Calculated properties

crystal & symmetry & system & functional & remark & result \\
\hline
MgCd$_{2}$HgS$_{4}$ & No. 121 & +0.8% axial strain in the [100] direction & DFT-PBEsol & - & onset of strong absorption (10 per μm) 2.607 eV; reflectance at 589 nm 22.36 %; refractive index at 589 nm 2.760; extinction coefficient at 589 nm 0.285; refractive index at 193 nm 2.108; extinction coefficient at 193 nm 1.514 \\
SrCF & No. 12 & (001)-plane biaxial strain: -1.5% & HSEsol & - & mean electron effective mass 0.82 electron masses \\
MgZn$_{5}$Se$_{2}$Te$_{4}$ & No. 156 & - & GLLB-SC & - & mean electron effective mass 0.14 electron masses \\
Zr$_{6}$CrAs$_{2}$ & No. 189 & under 20 GPa & DFT-PBEsol & - & volume 16.8 Å³ per atom \\
CaSn$_{2}$Se$_{3}$ & No. 164 & - & DFT-r2SCAN & - & onset of strong absorption (10 per μm) 1.867 eV; reflectance at 589 nm 42.41 %; extinction coefficient at 589 nm 0.852; refractive index at 193 nm 1.001; extinction coefficient at 193 nm 1.764 \\
Rb$_{2}$SnSe$_{2}$O$_{8}$ & No. 166 & - & SevenNet-l3i5 (machine-learned potential) & - & shear modulus (Hill average) 14.93 GPa; Young's modulus (Hill average) 38.95 GPa; elastic constant C11 58.87 GPa; elastic constant C12 30.25 GPa; elastic constant C13 17.72 GPa; elastic constant C33 52.90 GPa \\
W3ZrS7Te & P3m1 & - & r²SCAN+D3(BJ) & - & density of states within about 0.4 eV of the Fermi level 0.153 states/eV per atom \\
C$_{8}$H$_{10}$ClN$_{3}$O & No. 2 & under 0.5 GPa & rVV10 & without LO-TO splitting & highest zone-center phonon frequency 3437 cm⁻¹ \\
Fe$_{5}$Pt$_{4}$Ni$_{4}$ & No. 87 & under 4 GPa & BEEF-vdW & - & computed band gap 0.00 eV \\
BaSrNiSbO$_{6}$ & No. 216 & - & SCAN & - & density of states within about 0.2 eV of the Fermi level 0.160 states/eV per atom \\
Sr$_{2}$AuSn & No. 38 & - & DFT-PBEsol & - & density of states within about 0.2 eV of the Fermi level 0.798 states/eV per atom; mean Fermi velocity 3.307 10⁵ m/s; shear modulus (Hill average) 14.29 GPa; Young's modulus (Hill average) 37.97 GPa; Poisson's ratio (Hill average) 0.329; longitudinal speed of sound in a polycrystal 2.946 km/s \\
In$_{3}$NAs$_{2}$ & No. 44 & - & DFT-PBEsol & - & volume 23.2 Å³ per atom \\